DFT results

formula, space group, case, theory, remark, result
O vacancy decorated with 2 F atoms in the interfacial region of HfO₂ on GaN(0001), -, "0.8 Å into the amorphous HfO2 from interface 1, the Ga face, (0001), of GaN against HfO2", r²SCAN, one site in one model; shallow levels aren't counted; includes a wider rearrangement of the stack, stable charge across the gap of GaN 0.00 e
diamond cubic Si, Fd3̄m, "interstitial Mg atom, charge +1, spin 1/2, about Td symmetry, nucleus: Si with 4 Si at 2.36 to 2.43 Å and 1 Mg at 2.78 Å, 2.78 Å from the atom with the most spin, mean of 6 alike", r2SCAN on HSE06 geometries, "probably depends on the cell's size; sensitive to the k-mesh; rough, as it's sensitive to the k-mesh; the isotropic part lacks core polarization", isotropic ²⁹Si hyperfine coupling a -12.2 MHz; axial ²⁹Si hyperfine coupling b (A∥ = a + 2b) 0.40 MHz
reaction Co(iPr-dad)2(g) + SiH4(g) → CoSi(s) + iPr-dad(g) + CH3CH(CH3)NCCHNC(CH3)CH3(g) + 3 H2(g), -, "iPr-dad: 1,4-diisopropyl-1,4-diazabutadiene", rev-vdW-DF2, "this method missed its lab check, putting depositions too far uphill", electronic reaction energy 0.72 eV; reaction free energy with each gas at 1 bar (200 °C) -1.78 eV; reaction free energy with each gas at 1 bar (300 °C) -2.23 eV; reaction free energy with each gas at 1 bar (400 °C) -2.68 eV
"acetylacetone (enol) adsorbed on GaAs(110), with one OH on each top Ga and one H on each top As", -, "coverage 0.74 per nm², intact", ωB97M-V//r2SCAN+rVV10, "not checked against measurements; the surface is metastable, as it has a lower form", adsorption energy (negative if bound) -0.82 eV
α-cristobalite SiO2(101) with 4.9 single silanols per nm², -, "band of the skeletal bend at O bonded to C and Hf (mixed with the skeletal bend at Hf bonded to five O; rock of CH3 bonded to C; 2 modes per cell) at the reacting site after the step O-H* + Hf(OEt)4 → O-Hf(OEt)3* + EtOH, 1.6 nm² cell", GGA-PBEsol, "not checked against measurements; the product may have lower forms; rough, from few k-points", "infrared intensity (per cell, summed over both in-plane directions) 29 km/mol"
hydroxylated (11̄02) surface of α-Al₂O₃ with OH coverages of 4.1 nm⁻² (terminal) and 4.1 nm⁻² (bridging), -, "Br atom (bonded to Al of the surface; accepting an H bond from O) of reacted HBr (split into Br (on Al) and H (on O)), coverage 0.82 per nm²", HSE06 ΔSCF on r2SCAN+rVV10 geometries, "its lab check passed, but had no case like this; other products may be lower", "core-level Br 3d5/2 binding energy (from the vacuum level of the adsorbate-free surface, calibrated to one measured line) 73.70 eV"
wurtzite GaN, P6₃mc, "substitutional Sc impurity at the Ga site next to a N self-interstitial, net spin 2 μB at charge +1 and 1 μB at charge 0", HISS + one-dimensional multiphonon theory with HSE06 coupling, "from an extrapolated curve; other routes probably dominate; depends on where the coupling is taken; such values missed their lab check badly, and real capture can be far faster", direct multiphonon capture cross-section at 300 K (electron capture at charge +1) 3.6e-16 cm²
pristine (111) facet of Ni, -, "ordered monolayer of the phosphonic acid C12H27O3P (R-PO(OH)2 → RPO3* + H2, R = dodecyl), 3.21 molecules per nm², 1 per cell", rev-vdW-DF2, this kind of calculation missed its lab check; such changes were mostly too negative, change in work function on coating -0.93 eV
wurtzite AlN, P63mc, "Ge on Al's site next to Zr on Al's site, charge +1, spin 1/2, about Cs symmetry, nucleus: Ge with 4 N at 1.85 to 1.89 Å, part of the defect, 3.35 Å from the atom with the most spin", r2SCAN on HSE06 geometries, this charge is never the stable one, quadrupole coupling eQVzz/h of ⁷³Ge 11.8 MHz; net spin on the atom (in its Voronoi cell) 0.026 electrons
cubic CoAl, Pm3̄m, "isolated [110] wire in vacuum, 1.74 nm in diameter,, 84 atoms per repeat, as Al42Co42", r2SCAN on rescaled PBEsol geometries, not checked against measurements, excess energy over the bulk crystal (0 K) 0.443 eV/atom; excess energy per nominal surface area (0 K) 2.74 J/m²
clean (001) face of HfO₂ in the monoclinic phase, -, "C atom (bonded to 3 H and C; one of 2 alike) of intact adsorbed Ru(EtCp)2, coverage 0.95 per nm²", r2SCAN+rVV10, "the surface is metastable, as it has a lower form; partly dissociated, with a bond stretched by over 18%; a bond of the surface opens", bond length C-H 1.09 Å; bond length C-C 1.53 Å; height above the adsorbate-free surface's top heavy atom 3.1 Å
the reaction Mo(acac)3(g) + SiH4(g) → Mo(s) + SiH3OC(CH3)(CHC(CH3)(O))(g) + 8/5 CH2CCHCCH(g) + 2 CO2(g) + 43/10 H2(g), -, acac: acetylacetonate, rev-vdW-DF2, "this method missed its lab check, putting depositions too far uphill", electronic reaction energy 8.55 eV; reaction free energy with each gas at 1 bar (200 °C) 2.61 eV; reaction free energy with each gas at 1 bar (300 °C) 1.58 eV; reaction free energy with each gas at 1 bar (400 °C) 0.54 eV
HfZrO4, P21, "Pd on Hf's site, an ordered alloy, with the pure elements as reservoirs", rev-vdW-DF2 with HSE06 band edges, not checked against measurements, formation energy with Fermi level in mid gap 9.83 eV; most stable charge with Fermi level in mid gap -2 e
adsorbed Sn cluster of size n = 3 on an isolated MoS₂ monolayer with a 1/16 fraction of S vacancies in its top S plane, -, lowest heaped or upright form, r2SCAN+rVV10, -, shortest Sn-Sn distance within the cluster 2.77 Å; shortest distance to a surface S atom 2.76 Å; net Bader charge on the cluster 0.84 e; net Hirshfeld spin moment on the cluster 1.3 μB; adhesion energy against the free cluster frozen in this shape (positive if bound) 3.20 eV
Ga₂O₃ (amorphous), -, "mean spectrum of 8 random O atoms, defect-free, quenched sample 7, 1 eV broadening, energy scale calibrated to ZnO's measured peak", LAK with a full core hole on r2SCAN geometries, such values missed their lab check; a learned potential made the glass, onset of the O K-edge absorption (where the cross-section reaches 0.25 Mb) 532.54 eV; centroid of the O K-edge absorption (over 528 to 548 eV) 538.89 eV; peak energy of the O K-edge absorption (1st of 2 peaks) 534.5 eV; peak energy of the O K-edge absorption (2nd of 2 peaks) 538.7 eV
H interstitial near where Al₂O₃ meets the (110) face of In₀.₅Ga₀.₅As, -, "0.1 Å into the amorphous Al2O3 from interface 2, the lower (110) face of In0.5Ga0.5As against Al2O3, bonded to 1 As at charge +1, bonded to 1 As at charge -1", TASK, one site in one model; one charge is only metastable; the same calculation in HSE06 missed its lab check, transition level above valence band of In0.5Ga0.5As (+1/0) 1.44 eV
amorphous InGaZnO_x (In/Ga/Zn molar ratio 1/1/2), -, "In atom (bonded to 5 O at 2.06 to 2.41 Å), defect-free, quenched sample 8", HSE06 on r2SCAN geometries, "such values missed their lab check, which had only other elements; a learned potential made the glass", quadrupole coupling C_Q of ¹¹⁵In -228 MHz
amorphous InGaZnO_x (In/Ga/Zn molar ratio 2/1/3), -, "In atom (neighbours O at 2.09, 2.14, 2.18, 2.23 and 2.24 Å; nearest metal Zn at 2.96 Å; 5.12 Å from the defect) at an O vacancy with one H 3.5 Å away (charge 0; as H on metal; the missing O was bonded to 1 Ga and 3 Zn; the metals nearest to the vacant site are Zn at 1.6 Å, Zn at 2.0 Å, Zn at 2.0 Å, Zn at 2.2 Å and Zn at 3.2 Å)", r²SCAN, a learned potential made the glass; this form is never the stable one in HSE06, net s spin on the atom (in its PAW sphere) 0.004 electrons; net p spin on the atom (in its PAW sphere) 0.001 electrons; net d spin on the atom (in its PAW sphere) 0.000 electrons
interstitial Zn near the interface of amorphous HfO2 on amorphous In3GaZn2O8, -, "2.7 Å into the amorphous In3GaZn2O8 from interface 2, bonded to 4 O at charge +2, Fermi level at the VBM of amorphous In3GaZn2O8, against hcp Zn", HISS, one site in one model; a hybrid's energy for a metal is a doubtful reference; not checked against measurements, formation energy (charge +2) -6.07 eV
TiAlN2, I41/amd, "Br migration by the interstitial mechanism, at rest Br takes a site of N and pushes that atom out, in the slowest direction, along [001]", r2SCAN+rVV10 + harmonic transition-state theory on rescaled r2SCAN geometries and vibrations, "not checked against measurements; the small cell strains the interstitial, raising its energy; the small cell strains the saddle, raising its energy; one saddle of the network is mostly a move of host atoms, with an assumed prefactor; a lower path may have been missed; most of the impurity would be trapped at vacancies, so a measured diffusivity would be lower", log10 of the diffusivity in m²/s (100 °C) -70.0; log10 of the diffusivity in m²/s (400 °C) -41.7; log10 of the diffusivity in m²/s (800 °C) -28.6; activation energy of diffusion (Arrhenius slope at 400 °C) 4.69 eV; log10 of the diffusion prefactor D0 in m²/s (400 °C) -6.6
tetragonal (P42/nmc) Hf0.5Zr0.5O2 with Ga on 3.12% of the cation sites and P on 3.12% of the cation sites, -, "stress-free, one quasi-random Hf15Zr15GaPO64 cell", HSE, "not checked against measurements; the tetragonal cell is distorted, and is tetragonal only on average", mean optical permittivity 4.50
monoclinic ZrO₂, P2₁/c, "substitutional C impurity at the O site next to a substitutional Nb impurity at the Zr site, charge +3, on the O site with 3 Zr at 2.05 to 2.16 Å, atom: O with 1 C at 1.49 Å, 1 Nb at 2.13 Å and 2 Zr at 2.36 to 2.51 Å, 1.5 Å from the defect", r²SCAN, -, Bader charge of O (ground state) -1.18 e; change in the Bader charge of O (from the perfect crystal) 0.12 e
amorphous Ga-Zn oxide (Ga:Zn = 1:2), -, "O atom (bonded to 1 Ga and 3 Zn; 3.96 Å from the defect) at interstitial H (charge -1; as a hydroxyl; nearest metals Zn at 2.2 Å, Zn at 2.4 Å, Zn at 2.4 Å, Zn at 2.5 Å and Zn at 2.6 Å)", HSE06 on r2SCAN geometries, "such values missed their lab check; a learned potential made the glass; metals trap two of the electrons, and in HSE06 such forms are almost never as stable as charge +1; includes a lasting rearrangement of the glass", quadrupole coupling C_Q of ¹⁷O 2.37 MHz
Hf(NH₃)F₃* dissociation to Hf(NH₃)F₂* + F* on the HfN(100) surface exposing both Hf and N, -, -, optB88-vdW//rev-vdW-DF2, the same calculation in rev-vdW-DF2 missed its lab check, activation barrier from the adsorbed reactant 0.67 eV
an extra Pt atom in amorphous Si3N4, -, "charge -1, Fermi level at mid-gap, mean over cells' lowest sites", r²SCAN, not checked against measurements; a learned potential made the glass; the guest binds to a flaw of the glass in some cells; charge or spin leaves the guest in some cells; the glass settled further in some cells, solution energy (against bulk Pt) 1.93 eV; solution energy (against a free Pt atom) -3.73 eV
substitutional In on the Ru site in amorphous Ru₇₀Ta₃₀, -, mean over sites, r²SCAN, a learned potential made the glass, Bader charge of In 0.26 e; Bader volume of In 15.6 Å³; magnetic moment of In 0 μB; distance from In to its nearest atom 2.65 Å
N in place of O at the 180° domain wall on (010) in polar orthorhombic (Pca21) Hf0.5Zr0.5O2, -, "with the tetragonal pattern kept and the polar layers in register, cations ordered in planes that alternate along c, at -1% biaxial strain across the polar axis, charge -1, defect at (0.25, 0.75, 0.25) of the non-polar parent's cell, 3-fold O site, one defect per 53 Å² of wall", r2SCAN+rVV10, -, shortest bond of N (at its best place at the wall) 2.05 Å; Bader charge of N (at its best place at the wall) -1.74 e; shortest bond of N (in its preferred domain) 1.98 Å; Bader charge of N (in its preferred domain) -1.66 e
β-Si₃N₄, P6₃/m, "substitutional B impurity at the Si site next to a substitutional Mg impurity at the Si site, charge 0, spin 1/2, about C1 symmetry, nucleus: Si with 4 N at 1.70 to 1.92 Å, 2.72 Å from the atom with the most spin", PBEsol on HSE06 geometries, -, net spin on the atom (in its Voronoi cell) 0.019 electrons
pristine (111) facet of Ir, -, "ordered monolayer of the carboxylic acid C12H25NO2 (R-COOH → RCOO* + ½ H2, R = 11-aminoundecyl), 3.93 molecules per nm², 1 per cell", BEEF-vdW on rev-vdW-DF2 geometries, not checked against measurements, work function of the uncoated surface 5.71 eV
AlBrCl₂ on Al-terminated D0₂₃-ZrAl₃(110), -, -, detailed balance with unit sticking on optB88-vdW//rev-vdW-DF2, the same calculation in rev-vdW-DF2 missed its lab check on binding energies, log10 of the desorption rate constant in s⁻¹ (200 °C) -6.1; log10 of the desorption rate constant in s⁻¹ (300 °C) -2.1; log10 of the desorption rate constant in s⁻¹ (400 °C) 0.7
the aqueous cleavage of the Si-H bond of SiF3-H by HF2⁻ with NH4⁺, -, "3 further explicit waters, etchant at 1 mol/L, its parts already together, associative path", r2SCAN-D4/SMD//B3LYP-D4, "this method missed its lab check; in ωB97M-V/SMD it lies below a neighboring minimum, so is no barrier from that side", "Gibbs energy of the third transition state relative to the separated reactants (Si-O breaks and H transfer, 25 °C) -12.3 kJ/mol"
O interstitial in 1:2:1 (In:Ga:Zn) amorphous In-Ga-Zn oxide, -, "at a site where it rests at charge 0 as a peroxide ion, with O bonded to Ga at 1.87 Å, Zn at 2.22 Å, and O bonded to Zn at 1.96 Å, In at 2.15 Å, Fermi level at the conduction band minimum, against ½O2", HSE, "a learned potential made the glass; not checked against measurements, and a related check on crystals missed; a single hole may be bound too weakly; one site in one model; includes a lasting rearrangement of the glass", formation energy (charge -1) 0.39 eV